First-principles data

Compound  Space group  System  Theory  Result  experiment
hexagonal GST147  P-3m1, No. 164  (0001) biaxial strain, ε = +2%  rev-vdW-DF2  cell length a 4.396 Å; c 23.09 Å; crystal density 6.242 g/cc; average distance from each atom to its closest neighbor 3.056 Å; minimum distance from Sb to its nearest neighbors 3.046 Å; d_max from Sb to its first coordination shell 3.213 Å  unstrained GeSb4Te7 (hexagonal, P-3m1): a = 4.21, c = 23.65 Å; unstrained GeSb4Te7 (trigonal, P-3m1): density = 6.503 g/cm³ (calculated from lattice parameters)
SiGe  P3m1, No. 156  -  GGA-PBEsol  cell length a 3.923 Å; c 12.86 Å; crystal density 3.905 g/cc; average distance from each atom to its closest neighbor 2.387 Å; minimum distance from Si to its nearest neighbors 2.349 Å; d_max from Si to its first coordination shell 2.422 Å  -